First-principles data

[transition-state theory on r2SCAN+rVV10] bare Ru(0001), bis(cyclopentadienyl)dimethylhafnium adsorbed on a full inhibitor layer of aniline (bound by aniline → C6H6N* + ½ H2; 1.9 per nm²), 1.57 nm² cell, gas at 10 Pa (remark: not checked against measurements; with estimated vibrations): log10 of the equilibrium fractional coverage by the intact molecule at 250 °C, ignoring reactions = -5.8